Fe7Ru [P-6m2, no. 187]
functional: DFT (r2SCAN)
remark: doubtful: a missing or small moment may come from starting with too little spin, or none
formation energy: 0.60 eV per atom

Cd4GeSiO8 [I-4, no. 82]
functional: RPBE
remark: doubtful: it includes the strain energy of another functional's geometry
formation energy: -1.47 eV per atom

MoSi2C3 [P3m1, no. 156]
functional: DFT-PBEsol
remark: doubtful: it includes the strain energy of another functional's geometry
formation energy: 0.03 eV per atom

Cd7S5Se2 [R3m, no. 160]
functional: DFT (r2SCAN)
remark: doubtful: it includes the strain energy of another functional's geometry
formation energy: -0.77 eV per atom

CdIn2SiO6 [P-6m2]
functional: DFT (r2SCAN)
formation energy: -1.71 eV per atom

Hf2NbO6 [P-3m1, no. 164]
functional: DFT-PBEsol
formation energy: -3.11 eV per atom

TiHfSi4 [F222, no. 22]
functional: PET-OMAD-S (machine-learned potential)
formation energy: -0.61 eV per atom

HfNb [Pm-3m]
functional: DFT-PBE
formation energy: 0.13 eV per atom

K2TaNbO6 [P4/mmm, no. 123]
functional: DFT-PBEsol
formation energy: -2.68 eV per atom

LiH4GaO4 [P2/m]
functional: LAK
remark: doubtful: it includes the strain energy of another functional's geometry
formation energy: -1.53 eV per atom

InGaSb2 [P3m1]
functional: DFT-PBEsol
remark: doubtful: it includes the strain energy of another functional's geometry
formation energy: -0.06 eV per atom

PbGa2O4 [Ama2, no. 40]
functional: DFT (r2SCAN)
remark: doubtful: it includes the strain energy of another functional's geometry
formation energy: -1.86 eV per atom